DFT results

With r2SCAN+rVV10, we obtain for ML-MoS₂ with a substitutional O density of 2.9 nm⁻² on S sites (A = 1.40 nm² per surface cell) (remark: from a provisional projection) a mean O-Mo ICOHP for added O bonded to 3 Mo of -3.70 eV and a mean BO(O–Mo) by ICOBI, added O bonded to 3 Mo of 0.56.